DFT results

Compound, Symmetry, Case, Theory, Average outward breathing displacement of the defect's nearest neighbours [Å], Greatest distance moved by any host atom [Å]
trigonal Pt5Se9Te, "P3m1, no. 156", "neutral vacant Se site (site 3 of 9), supercell size: 45 atoms", r2SCAN+D3(BJ), 0.032, 0.072
trigonal GaFeRbF6, "P312, no. 149", "neutral vacant F site, supercell size: 27 atoms", r2SCAN meta-GGA, -0.162, 1.147
tetragonal SrLi2SiO4, "I-42m, no. 121", "neutral vacant Si site, supercell size: 32 atoms", r2SCAN meta-GGA, 0.327, 0.336
tetragonal In8RhSc2, "P4/mmm, no. 123", "neutral vacant In site (site 3 of 3), supercell size: 33 atoms", DFT (PBEsol), -0.072, 0.611
CdZn7SeTe7, P1, "neutral Zn vacancy (site 1 of 7), 32-atom cell", r2SCAN meta-GGA, -0.143, 0.190
WMo3S4Se4, P-6m2, "neutral Se-on-Mo antisite (next to 6 S), 36-atom cell", r2SCAN+D3(BJ), 0.129, 0.175
orthorhombic Ni5Ir, "Amm2, no. 38", "neutral vacant Ir site, supercell size: 36 atoms", r2SCAN meta-GGA, -0.052, 0.063
Zr3Nb5C4N4, P1, "neutral Zr vacancy (next to 4 C and 2 N), 32-atom cell", r2SCAN meta-GGA, 0.059, 0.124
hexagonal GaPdMg, "P-6m2, no. 187", "neutral Ga on the Pd site, supercell size: 36 atoms", r2SCAN meta-GGA, 0.018, 0.113
RbNaPtAs2, C2/c, "neutral Na vacancy, 30-atom cell", r2SCAN meta-GGA, 0.047, 0.275
rhombohedral GaIr3Y2, "R-3m, no. 166", "neutral Y on the Ga site, supercell size: 48 atoms", r2SCAN meta-GGA, 0.102, 0.113
trigonal Cd8S3Se5, "P3m1, no. 156", "neutral vacant Se site (site 1 of 5), supercell size: 48 atoms", HSE06 hybrid DFT, -0.449, 0.584
orthorhombic InNiCoSb, "Pmma, no. 51", "neutral Co on the Sb site, supercell size: 32 atoms", r2SCAN meta-GGA, -0.019, 0.124
orthorhombic Ru2W2NbTa3, "Pmm2, no. 25", "neutral vacant Ru site, supercell size: 32 atoms", r2SCAN meta-GGA, -0.048, 0.052
tetragonal AlZn3Pd4Sr2, "P-4m2, no. 115", "neutral vacant Zn site (4-fold site), supercell size: 30 atoms", r2SCAN meta-GGA, -0.116, 0.119
tetragonal Al3RhRu2, "P4/mmm, no. 123", "neutral vacant Al site (next to 8 Ru), supercell size: 24 atoms", r2SCAN meta-GGA, -0.053, 0.053
tetragonal SnCu2Au2, "I4mm, no. 107", "neutral vacant Cu site (9-fold site), supercell size: 25 atoms", r2SCAN meta-GGA, -0.044, 0.093
cubic Cr4InAuS8, "F-43m, no. 216", "neutral vacant S site (next to 3 Cr and 1 In), supercell size: 28 atoms", r2SCAN meta-GGA, -0.126, 0.697
monoclinic Zn7Ir5Sr, "C2, no. 5", "neutral vacant Ir site (next to 4 Ir and 6 Zn), supercell size: 26 atoms", r2SCAN meta-GGA, 0.010, 0.186
tetragonal AuNiV2, "P4/mmm, no. 123", "neutral vacant Ni site, supercell size: 32 atoms", r2SCAN meta-GGA, -0.008, 0.058
monoclinic MgLiKO2, "C2/m, no. 12", "neutral vacant Mg site, supercell size: 30 atoms", r2SCAN meta-GGA, 0.209, 0.260
Ti2VO6, P42/mnm, "neutral V vacancy, 36-atom cell", DFT (PBEsol), 0.170, 0.227
rhombohedral Pb2AlNaO6, "R3, no. 146", "neutral Na on the Al site, supercell size: 40 atoms", r2SCAN meta-GGA, 0.239, 0.328
rhombohedral Ni2LiIO6, "R3, no. 146", "neutral vacant O site (4-fold site), supercell size: 40 atoms", DFT (PBEsol), 0.093, 0.410
monoclinic Al3Ga3P5As, "P2, no. 3", "neutral As on the P site (site 3 of 3), supercell size: 24 atoms", r2SCAN meta-GGA, 0.054, 0.059
tetragonal GaNi6W, "P4/mmm, no. 123", "neutral vacant W site, supercell size: 32 atoms", r2SCAN meta-GGA, -0.019, 0.033
trigonal Cd2PbSTe2, "P3m1, no. 156", "neutral vacant Pb site, supercell size: 24 atoms", r2SCAN meta-GGA, 0.026, 0.304
trigonal CuMgSi, "P31m, no. 157", "neutral Mg on the Si site (next to 3 Cu and 6 Mg), supercell size: 27 atoms", r2SCAN meta-GGA, 0.148, 0.173
hexagonal BiGa5Sr5, "P-6m2, no. 187", "neutral Bi on the Ga site (12-fold site), supercell size: 33 atoms", r2SCAN meta-GGA, 0.129, 0.281
orthorhombic SnBa3O, "Imma, no. 74", "neutral vacant Ba site (12-fold site), supercell size: 30 atoms", r2SCAN meta-GGA, 0.214, 0.388
tetragonal Pt2MnZr, "P4/mmm, no. 123", "neutral vacant Mn site, supercell size: 32 atoms", r2SCAN meta-GGA, -0.033, 0.186
Ba2MgAl7, P-4m2, "neutral Ba vacancy, 30-atom cell", r2SCAN meta-GGA, -0.038, 0.068